Crystal & Space group & Case & Functional & Remark & Result \\
\hline
wurtzite aluminum nitride & P6$_{3}$mc & Sb replacing N ($\mathrm{Sb_{N}}$), charge +3, spin 3/2, about C3v symmetry, nucleus: Al with 3 N at 1.82 to 1.83 Å and 1 Sb at 2.55 Å, 2.55 Å from the atom with the most spin, mean of 3 alike & r²SCAN on HSE06 geometries & the ground state is unsure; the isotropic part lacks core polarization & isotropic component of the aluminum-27 hyperfine interaction -4.46 MHz; b(²⁷Al) = (A$_{∥}$ − A$_{iso}$)/2 3.97 MHz \\
o-hafnium oxide & Pca2$_{1}$ & Mg-C pair ($\mathrm{Mg_{Hf}}$–$\mathrm{C_{O}}$), charge +2, at a 3-fold site of O, C1 symmetry, local vibrational mode: the 2nd highest of 3, mainly a stretch of O-C & PBEsol at r²SCAN's lattice & its lab check passed, but had no case like this & wave number within the harmonic approximation 1184 cm⁻¹ \\
Hf(NMe2)4 adsorbed on GaN(10-10), with one F on each top Ga and one H on each top N & - & coverage 1.01 per nm², intact & rev-vdW-DF2//r²SCAN+rVV10 & not checked against measurements; at best metastable, as a reacted form is lower in r2SCAN+rVV10 & electronic adsorption energy ΔE$_{ads}$, exothermic negative -1.25 eV \\
wurtzite cadmium sulfide & - & K replacing Cd ($\mathrm{K_{Cd}}$), growth conditions Δμ_K = 0 eV and Δμ_Cd = 0 eV, measured from the elemental solids or gases & r²SCAN+rVV10 with HSE06 band edges + a polaron self-interaction correction & not converged with the cell's size; not checked against measurements & formation energy E$_{f}$ of the defect with charge 0 for a Fermi level at the top of the valence band 1.17 eV \\
Mo (bcc) sigma-5 (210)[001] symmetric tilt boundary containing Au & - & 1 solute atom per 0.89 nm² & RPBE & only its sign in r2SCAN was checked against measurements & Δ(2γ_int) per solute atom in the Rice-Wang model, solute in the as-cleaved position (negative = embrittling) -0.35 eV \\
ruthenium (Ru) & Fm$\bar{3}$m & (111)[11$\bar{2}$] shear with a fixed superimposed hydrostatic pressure of 8 GPa, other stresses relaxed to their hydrostatic values, stress and strain in excess of the hydrostatic preload & r²SCAN & past the first instability in r2SCAN & normal strain ε$_{n}$ across the shear plane at γ = 10.5% 0.4 %; normal strain ε$_{n}$ across the shear plane at γ = 14% 0.8 %; normal strain ε$_{n}$ across the shear plane at γ = 17.5% 1.2 %; normal strain ε$_{n}$ across the shear plane at γ = 21% 1.7 %; normal strain ε$_{n}$ across the shear plane at γ = 24.5% 2.1 % \\
Ge(100)-(2×1) with SH-Ge-Ge-H dimers, all oriented the same way along the row & - & reaction S-H* + InMe3 → S-InMe2* + CH4 (first ligand exchange), 1.28 nm² slab cell & r²SCAN+rVV10 & - & new In-S bond length in the product 2.51 Å \\
the reaction RhCl3* → RhCl2* + Cl* on Rh(111) precovered with 9.9 O per nm² & - & 1.01 nm² cell & harmonic transition-state theory on RPBE//rev-vdW-DF2 & the layer rearranges into a higher form than its reference, and a lower one may exist; the search may have missed a lower arrangement of the layer & log10 of the forward rate coefficient in s⁻¹ at 200 °C 6.4; log10 of the forward rate coefficient in s⁻¹ at 300 °C 7.6; log10 of the forward rate coefficient in s⁻¹ at 400 °C 8.4; log₁₀(k_−1/s⁻¹), reverse step, per site with θ = 1 for each reacting adsorbate, T = 300 °C 11.9; log10 of the reactive sticking probability at 300 °C, assuming no blocking by the layer -7.5 \\